Calculated properties

r²SCAN+rVV10//rev-vdW-DF2 predicts that the reaction Mo((CH3)3CN)2(N(CH3)2)2* + O* → Mo(CH3C(CH2)(CH3)N)((CH3)3CN)(N(CH3)2)2* + OH* on Mo(111) (remark: this method puts whole depositions too far uphill) has a surface reaction energy ΔE, each adsorbate in its own cell of 0.31 eV.